Relaxed structures from a DFT study of S at the coincidence interface of Mo(110) with N-terminated WC-type TaN(0001)

They can include metastable forms and reference structures, such as a clean host or a free molecule. Learned potentials proposed many of the starting structures, and made any amorphous part.

A slab (Mo88N56STa42), relaxed in r2SCAN with the first 43 atoms held:
187
Lattice="0 7.7175 0 -13.6428 0 0 0 0 34.03" pbc="T T F"
Ta -7.311 0.34 13.397
Ta -13.247 1.516 13.412
Ta -2.503 2.002 13.376
Ta -5.38 2.527 13.371
Ta -8.296 3.112 13.43
Ta -0.578 4.255 13.393
Ta -3.467 4.739 13.373
Ta -6.343 5.292 13.394
Ta -12.262 6.477 13.447
Ta -1.54 6.986 13.381
Ta -4.421 7.488 13.366
Ta -10.272 0.92 13.471
Ta -11.268 3.704 13.487
Ta -9.288 5.874 13.455
N -6.949 1.996 14.668
N -7.91 4.771 14.691
N -5.987 6.945 14.685
N -8.869 7.511 14.684
N -12.034 0.483 14.808
N -1.248 0.929 14.797
N -4.09 1.382 14.767
N -9.873 2.564 14.752
N -13.005 3.226 14.801
N -2.207 3.646 14.785
N -5.044 4.138 14.751
N -0.305 5.943 14.792
N -3.147 6.373 14.777
N -10.993 5.407 14.867
Mo -2.553 1.939 16.229
Mo -5.4 2.187 16.242
Mo -0.736 4.326 16.245
Mo -3.5 4.634 16.224
Mo -1.613 6.983 16.233
Mo -4.436 7.294 16.222
Mo -13.432 1.659 16.27
Mo -9.119 4.539 16.331
Mo -6.352 4.677 16.347
Mo -12.505 6.724 16.314
Mo -10.798 1.793 16.408
Mo -8.129 2.03 16.39
Mo -9.86 7.12 16.394
Mo -7.203 7.239 16.376
Mo -11.783 4.179 16.456
N -1.13 0.949 6.517
N -4.055 1.506 6.498
N -6.982 2.056 6.526
N -12.825 3.147 6.547
N -2.104 3.708 6.507
N -5.03 4.263 6.503
N -7.956 4.809 6.543
N -0.157 5.907 6.531
N -3.079 6.466 6.499
N -6.007 7.019 6.512
N -11.852 0.388 6.557
N -9.904 2.596 6.564
N -10.878 5.349 6.565
N -8.931 7.561 6.554
Ta -2.457 2.037 7.529
Ta -5.387 2.59 7.528
Ta -3.432 4.795 7.524
Ta -6.365 5.344 7.542
Ta -1.482 6.996 7.541
Ta -4.41 7.552 7.521
Ta -7.344 0.38 7.556
Ta -10.27 0.921 7.597
Ta -13.181 1.476 7.572
Ta -8.321 3.133 7.576
Ta -11.241 3.676 7.599
Ta -0.509 4.236 7.557
Ta -9.296 5.885 7.591
Ta -12.211 6.433 7.587
N -1.173 0.915 9.124
N -4.11 1.458 9.104
N -7.05 2.01 9.132
N -2.151 3.669 9.113
N -5.091 4.213 9.109
N -8.026 4.767 9.15
N -0.197 5.879 9.139
N -3.129 6.421 9.106
N -6.071 6.968 9.118
N -11.9 0.367 9.166
N -9.968 2.568 9.173
N -12.867 3.125 9.156
N -10.934 5.325 9.175
N -8.999 7.526 9.162
Ta -7.361 0.352 10.521
Ta -13.203 1.473 10.536
Ta -2.483 2.011 10.494
Ta -5.409 2.554 10.493
Ta -8.336 3.112 10.542
Ta -0.534 4.226 10.519
Ta -3.458 4.762 10.489
Ta -6.385 5.311 10.509
Ta -1.508 6.977 10.504
Ta -4.433 7.515 10.487
Ta -10.284 0.916 10.566
Ta -11.256 3.676 10.572
Ta -9.31 5.872 10.558
Ta -12.229 6.434 10.555
N -4.101 1.441 11.929
N -2.164 3.663 11.944
N -5.073 4.197 11.937
N -3.132 6.407 11.933
N -6.044 6.954 11.939
N -11.914 0.385 12.007
N -1.191 0.92 11.956
N -7.022 2.002 11.95
N -9.959 2.572 12.016
N -12.885 3.145 11.994
N -8.001 4.765 11.974
N -10.94 5.336 12.027
N -0.218 5.893 11.973
N -8.981 7.523 11.99
Mo -0.844 0.587 18.504
Mo -6.303 0.713 18.495
Mo -3.574 0.689 18.471
Mo -1.764 3.201 18.496
Mo -7.238 3.283 18.495
Mo -4.48 3.282 18.481
Mo -13.587 5.705 18.544
Mo -8.165 5.827 18.526
Mo -2.661 5.807 18.474
Mo -5.396 5.857 18.476
Mo -11.802 0.556 18.598
Mo -9.059 0.664 18.606
Mo -12.705 3.118 18.619
Mo -9.973 3.196 18.624
Mo -10.877 5.73 18.61
Mo -5.411 1.982 20.737
Mo -2.683 1.958 20.726
Mo -3.598 4.543 20.732
Mo -4.494 7.114 20.736
Mo -1.783 7.093 20.742
Mo -13.615 1.93 20.781
Mo -10.867 1.924 20.817
Mo -8.126 1.942 20.785
Mo -11.794 4.493 20.815
Mo -9.032 4.503 20.797
Mo -6.316 4.548 20.756
Mo -0.881 4.52 20.765
Mo -12.695 7.066 20.786
Mo -9.951 7.069 20.802
Mo -7.212 7.096 20.767
Mo -6.317 0.645 22.963
Mo -3.603 0.639 22.951
Mo -11.79 0.658 23.003
Mo -9.045 0.661 22.997
Mo -0.873 0.653 22.98
Mo -12.695 3.233 23.005
Mo -9.953 3.233 23.023
Mo -7.206 3.245 23.013
Mo -4.489 3.23 22.953
Mo -1.794 3.237 22.976
Mo -13.622 5.808 23.012
Mo -10.862 5.804 23.021
Mo -8.141 5.805 23.001
Mo -5.411 5.778 22.99
Mo -2.695 5.793 22.977
Mo -2.66 1.952 25.132
Mo -8.133 1.925 25.215
Mo -5.438 1.902 25.187
Mo -13.593 1.963 25.236
Mo -6.309 4.504 25.217
Mo -0.876 4.537 25.242
Mo -7.221 7.046 25.193
Mo -12.698 7.099 25.249
Mo -9.969 7.116 25.224
Mo -4.502 7.087 25.192
Mo -10.864 1.945 25.266
Mo -11.774 4.536 25.26
Mo -9.023 4.497 25.262
Mo -3.637 4.513 25.288
Mo -1.822 7.105 25.269
Mo -8.908 0.723 27.316
Mo -3.681 1.09 27.331
Mo -9.948 3.226 27.329
Mo -1.726 3.191 27.332
Mo -0.009 5.81 27.346
Mo -8.26 5.867 27.306
Mo -2.698 5.957 27.341
Mo -11.781 0.661 27.363
Mo -0.841 0.731 27.355
Mo -6.389 2.282 27.404
Mo -12.682 3.276 27.385
Mo -10.813 5.84 27.359
Mo -5.862 7.613 27.438
S -4.119 3.702 27.773

A slab (Mo89N56STa42), relaxed in r2SCAN with the first 43 atoms held:
188
Lattice="0 7.7175 0 -13.6428 0 0 0 0 34.03" pbc="T T F"
Ta -7.311 0.34 13.397
Ta -13.247 1.516 13.412
Ta -2.503 2.002 13.376
Ta -5.38 2.527 13.371
Ta -8.296 3.112 13.43
Ta -0.578 4.255 13.393
Ta -3.467 4.739 13.373
Ta -6.343 5.292 13.394
Ta -12.262 6.477 13.447
Ta -1.54 6.986 13.381
Ta -4.421 7.488 13.366
Ta -10.272 0.92 13.471
Ta -11.268 3.704 13.487
Ta -9.288 5.874 13.455
N -6.949 1.996 14.668
N -7.91 4.771 14.691
N -5.987 6.945 14.685
N -8.869 7.511 14.684
N -12.034 0.483 14.808
N -1.248 0.929 14.797
N -4.09 1.382 14.767
N -9.873 2.564 14.752
N -13.005 3.226 14.801
N -2.207 3.646 14.785
N -5.044 4.138 14.751
N -0.305 5.943 14.792
N -3.147 6.373 14.777
N -10.993 5.407 14.867
Mo -2.553 1.939 16.229
Mo -5.4 2.187 16.242
Mo -0.736 4.326 16.245
Mo -3.5 4.634 16.224
Mo -1.613 6.983 16.233
Mo -4.436 7.294 16.222
Mo -13.432 1.659 16.27
Mo -9.119 4.539 16.331
Mo -6.352 4.677 16.347
Mo -12.505 6.724 16.314
Mo -10.798 1.793 16.408
Mo -8.129 2.03 16.39
Mo -9.86 7.12 16.394
Mo -7.203 7.239 16.376
Mo -11.783 4.179 16.456
S -13.573 1.848 5.316
N -1.014 1.068 6.356
N -12.947 3.009 6.37
N -4.063 1.496 6.498
N -6.992 2.048 6.538
N -9.938 2.553 6.532
N -2.048 3.637 6.494
N -5.025 4.278 6.516
N -10.905 5.314 6.538
N -0.146 5.914 6.489
N -3.088 6.481 6.485
N -6.023 7.009 6.51
N -8.929 7.515 6.547
N -11.815 0.338 6.562
N -7.948 4.801 6.552
Ta -5.375 2.595 7.52
Ta -3.358 4.762 7.523
Ta -6.351 5.329 7.544
Ta -12.225 6.418 7.546
Ta -1.48 6.973 7.546
Ta -4.39 7.534 7.502
Ta -7.344 0.378 7.552
Ta -10.255 0.923 7.57
Ta -2.49 2.032 7.566
Ta -8.357 3.134 7.579
Ta -11.231 3.68 7.604
Ta -0.525 4.288 7.586
Ta -9.312 5.851 7.582
Ta -13.141 1.447 7.745
N -1.166 0.925 9.089
N -4.102 1.466 9.107
N -7.051 2.003 9.13
N -12.869 3.128 9.119
N -2.164 3.682 9.121
N -5.098 4.205 9.115
N -0.217 5.887 9.145
N -3.113 6.418 9.104
N -6.066 6.962 9.107
N -11.907 0.377 9.191
N -9.962 2.583 9.167
N -8.026 4.762 9.154
N -10.924 5.31 9.167
N -8.995 7.526 9.152
Ta -7.359 0.349 10.519
Ta -2.485 2.014 10.496
Ta -5.412 2.552 10.494
Ta -8.334 3.111 10.542
Ta -0.536 4.23 10.518
Ta -3.464 4.764 10.489
Ta -6.386 5.309 10.508
Ta -12.229 6.432 10.55
Ta -1.512 6.98 10.5
Ta -4.431 7.516 10.481
Ta -10.28 0.915 10.563
Ta -13.203 1.477 10.559
Ta -11.253 3.677 10.566
Ta -9.308 5.871 10.555
N -4.101 1.441 11.928
N -2.165 3.664 11.943
N -5.075 4.195 11.937
N -3.132 6.409 11.931
N -6.042 6.954 11.937
N -11.91 0.381 12.008
N -1.194 0.92 11.959
N -7.022 2 11.95
N -9.959 2.571 12.012
N -12.884 3.15 11.997
N -8.002 4.765 11.973
N -10.939 5.334 12.023
N -0.217 5.896 11.969
N -8.981 7.523 11.988
Mo -0.846 0.586 18.5
Mo -6.305 0.713 18.494
Mo -3.575 0.688 18.473
Mo -1.766 3.2 18.495
Mo -7.24 3.283 18.494
Mo -4.483 3.28 18.48
Mo -13.589 5.704 18.544
Mo -8.165 5.828 18.525
Mo -2.664 5.806 18.477
Mo -5.4 5.855 18.477
Mo -11.802 0.552 18.596
Mo -9.061 0.662 18.605
Mo -12.706 3.113 18.619
Mo -9.973 3.196 18.625
Mo -10.877 5.729 18.611
Mo -5.415 1.983 20.74
Mo -2.687 1.955 20.734
Mo -3.601 4.542 20.728
Mo -4.5 7.122 20.732
Mo -1.785 7.087 20.744
Mo -13.616 1.924 20.776
Mo -10.867 1.919 20.818
Mo -8.127 1.942 20.788
Mo -11.796 4.488 20.81
Mo -9.034 4.501 20.796
Mo -6.317 4.548 20.759
Mo -0.88 4.511 20.761
Mo -12.7 7.064 20.787
Mo -9.952 7.063 20.801
Mo -7.215 7.102 20.768
Mo -11.791 0.643 23.009
Mo -3.603 0.648 22.954
Mo -0.879 0.647 22.985
Mo -9.043 0.658 23.005
Mo -6.319 0.657 22.98
Mo -12.7 3.217 23.008
Mo -9.964 3.224 23.009
Mo -7.22 3.244 23.009
Mo -4.506 3.22 22.973
Mo -1.798 3.223 22.983
Mo -13.618 5.792 22.999
Mo -10.867 5.793 23.018
Mo -8.137 5.809 23.014
Mo -5.426 5.788 22.981
Mo -2.693 5.795 22.965
Mo -13.61 1.939 25.245
Mo -8.145 1.925 25.179
Mo -5.433 1.956 25.21
Mo -2.69 1.955 25.198
Mo -11.787 4.504 25.249
Mo -3.623 4.541 25.223
Mo -0.877 4.514 25.234
Mo -12.7 7.077 25.25
Mo -9.963 7.061 25.229
Mo -7.195 7.071 25.236
Mo -4.494 7.093 25.156
Mo -1.795 7.106 25.24
Mo -10.863 1.91 25.263
Mo -9.026 4.481 25.251
Mo -6.316 4.511 25.266
Mo -3.686 0.707 27.339
Mo -9.952 3.152 27.325
Mo -1.812 3.234 27.339
Mo -4.412 3.286 27.312
Mo -8.248 5.701 27.336
Mo -2.715 5.857 27.312
Mo -11.783 0.616 27.363
Mo -8.978 0.56 27.36
Mo -0.889 0.68 27.355
Mo -12.672 3.237 27.36
Mo -10.862 5.774 27.353
Mo -0.003 5.78 27.357
Mo -6.751 1.767 27.517
Mo -5.879 7.164 27.528

A slab (Mo89N56STa42), relaxed in r2SCAN with the first 43 atoms held:
188
Lattice="0 7.7175 0 -13.6428 0 0 0 0 34.03" pbc="T T F"
Ta -7.311 0.34 13.397
Ta -13.247 1.516 13.412
Ta -2.503 2.002 13.376
Ta -5.38 2.527 13.371
Ta -8.296 3.112 13.43
Ta -0.578 4.255 13.393
Ta -3.467 4.739 13.373
Ta -6.343 5.292 13.394
Ta -12.262 6.477 13.447
Ta -1.54 6.986 13.381
Ta -4.421 7.488 13.366
Ta -10.272 0.92 13.471
Ta -11.268 3.704 13.487
Ta -9.288 5.874 13.455
N -6.949 1.996 14.668
N -7.91 4.771 14.691
N -5.987 6.945 14.685
N -8.869 7.511 14.684
N -12.034 0.483 14.808
N -1.248 0.929 14.797
N -4.09 1.382 14.767
N -9.873 2.564 14.752
N -13.005 3.226 14.801
N -2.207 3.646 14.785
N -5.044 4.138 14.751
N -0.305 5.943 14.792
N -3.147 6.373 14.777
N -10.993 5.407 14.867
Mo -2.553 1.939 16.229
Mo -5.4 2.187 16.242
Mo -0.736 4.326 16.245
Mo -3.5 4.634 16.224
Mo -1.613 6.983 16.233
Mo -4.436 7.294 16.222
Mo -13.432 1.659 16.27
Mo -9.119 4.539 16.331
Mo -6.352 4.677 16.347
Mo -12.505 6.724 16.314
Mo -10.798 1.793 16.408
Mo -8.129 2.03 16.39
Mo -9.86 7.12 16.394
Mo -7.203 7.239 16.376
Mo -11.783 4.179 16.456
S -4.372 7.555 3.358
Ta -4.353 7.63 5.534
N -3.991 1.675 6.303
N -3.007 6.507 6.392
N -6.01 7.092 6.42
N -1.202 0.974 6.528
N -4.981 4.337 6.496
N -11.857 0.402 6.594
N -6.877 2.129 6.554
N -9.818 2.591 6.606
N -12.832 3.164 6.582
N -2.158 3.751 6.555
N -7.834 4.842 6.603
N -10.827 5.352 6.61
N -0.183 5.96 6.573
N -8.819 7.607 6.618
Ta -5.264 2.616 7.438
Ta -2.456 2.065 7.538
Ta -3.374 4.957 7.523
Ta -6.269 5.477 7.506
Ta -7.264 0.411 7.603
Ta -10.265 0.897 7.631
Ta -13.192 1.458 7.58
Ta -8.292 3.164 7.63
Ta -11.223 3.646 7.614
Ta -0.494 4.24 7.593
Ta -9.271 5.889 7.639
Ta -12.188 6.402 7.609
Ta -1.472 6.995 7.612
N -1.136 0.908 9.132
N -4.073 1.586 9.083
N -2.094 3.67 9.136
N -5.081 4.252 9.084
N -3.012 6.369 9.135
N -6.184 6.948 9.135
N -11.891 0.359 9.181
N -7.107 2 9.151
N -9.984 2.56 9.188
N -12.849 3.121 9.17
N -8.09 4.753 9.195
N -10.94 5.317 9.193
N -0.164 5.869 9.163
N -9.039 7.513 9.197
Ta -4.427 7.528 10.357
Ta -7.376 0.348 10.53
Ta -13.194 1.471 10.547
Ta -2.482 2.021 10.489
Ta -5.399 2.566 10.465
Ta -0.519 4.22 10.538
Ta -3.441 4.771 10.487
Ta -6.399 5.315 10.497
Ta -1.496 6.972 10.519
Ta -10.291 0.912 10.584
Ta -8.348 3.11 10.563
Ta -11.258 3.671 10.586
Ta -9.325 5.867 10.582
Ta -12.225 6.43 10.571
N -4.106 1.438 11.902
N -5.074 4.196 11.934
N -3.136 6.415 11.921
N -6.038 6.955 11.924
N -11.914 0.386 12.017
N -1.188 0.923 11.965
N -7.019 2.003 11.956
N -9.96 2.573 12.028
N -12.881 3.142 12.004
N -2.162 3.664 11.95
N -8.001 4.766 11.984
N -10.943 5.334 12.04
N -0.213 5.894 11.986
N -8.984 7.525 12.004
Mo -0.846 0.585 18.5
Mo -6.305 0.712 18.495
Mo -3.575 0.687 18.474
Mo -1.766 3.199 18.495
Mo -7.24 3.283 18.494
Mo -4.483 3.28 18.48
Mo -13.589 5.703 18.544
Mo -8.165 5.827 18.526
Mo -2.664 5.805 18.477
Mo -5.4 5.855 18.477
Mo -11.802 0.551 18.596
Mo -9.061 0.661 18.605
Mo -12.706 3.113 18.62
Mo -9.973 3.195 18.626
Mo -10.877 5.729 18.612
Mo -5.415 1.982 20.74
Mo -2.687 1.954 20.734
Mo -3.6 4.541 20.729
Mo -4.5 7.121 20.732
Mo -1.785 7.086 20.745
Mo -13.616 1.923 20.777
Mo -10.867 1.918 20.819
Mo -8.127 1.941 20.788
Mo -11.796 4.487 20.81
Mo -9.034 4.5 20.796
Mo -6.317 4.547 20.76
Mo -0.881 4.51 20.761
Mo -12.7 7.063 20.787
Mo -9.953 7.063 20.802
Mo -7.215 7.1 20.769
Mo -11.791 0.642 23.009
Mo -3.603 0.647 22.954
Mo -0.88 0.646 22.985
Mo -9.043 0.657 23.005
Mo -6.32 0.656 22.98
Mo -12.701 3.216 23.008
Mo -9.965 3.223 23.009
Mo -7.22 3.243 23.009
Mo -4.507 3.219 22.973
Mo -1.798 3.222 22.983
Mo -13.618 5.791 22.999
Mo -10.867 5.792 23.018
Mo -8.137 5.807 23.014
Mo -5.426 5.787 22.982
Mo -2.694 5.794 22.965
Mo -13.61 1.938 25.245
Mo -8.146 1.924 25.179
Mo -5.434 1.954 25.212
Mo -2.691 1.954 25.199
Mo -11.787 4.503 25.249
Mo -3.623 4.54 25.223
Mo -0.878 4.513 25.234
Mo -9.964 7.061 25.23
Mo -7.196 7.07 25.236
Mo -4.494 7.092 25.156
Mo -1.795 7.105 25.241
Mo -10.864 1.909 25.264
Mo -9.026 4.48 25.252
Mo -6.316 4.51 25.267
Mo -12.701 7.076 25.251
Mo -3.686 0.708 27.34
Mo -9.954 3.152 27.327
Mo -1.813 3.234 27.34
Mo -4.412 3.287 27.313
Mo -8.25 5.702 27.336
Mo -2.716 5.856 27.312
Mo -11.784 0.615 27.364
Mo -8.979 0.562 27.36
Mo -0.89 0.679 27.356
Mo -12.672 3.236 27.361
Mo -10.862 5.774 27.354
Mo -0.003 5.78 27.357
Mo -6.753 1.77 27.518
Mo -5.881 7.168 27.528
